Calculated properties

* ZB GaAs, H interstitial migration, path: the lowest for long-range travel, charge -1: HSE06 hybrid DFT activation energy for migration 0.96 eV
* 4H-SiC (space group P6_3mc), Ag interstitial migration, path: the lowest for long-range travel within one plane, charge +1: HSE06 hybrid DFT (remark: not checked against measurements) activation energy for migration 0.49 eV
* diffusion of the interstitial H along the Σ3 (111)[1-10] symmetric tilt grain boundary in CsCl-type RhAl: DFT (PBEsol) (remark: not checked against measurements) diffusion barrier along [1-10] 0.81 eV, diffusion barrier along [11-2] 0.81 eV, minimum migration barrier over directions, relative to the bulk value 0.46 eV, migration barrier in the easiest direction minus the bulk's, plus the segregation energy -0.53 eV
* diffusion of the Si vacancy in bulk C54 TiSi2: rev-vdW-DF2 (remark: the same calculation in r2SCAN missed its lab check) diffusion barrier 0.36 eV